According to optB88-vdW//r2SCAN+rVV10, tetrakis(dimethylamido)molybdenum adsorbed on a full inhibitor layer of (dimethylamino)trimethylsilane (bound by SiMe3(NMe2) + H* → SiC3H9* + C2H7N; 2.8 per nm²) on amorphous SiO2 with 4.1 OH per nm² (1.45 nm² cell) (remark: not checked against measurements; one patch of a glass that a learned potential made; the slab has a lower form) has a non-dissociative adsorption energy (negative if bound) of -0.77 eV.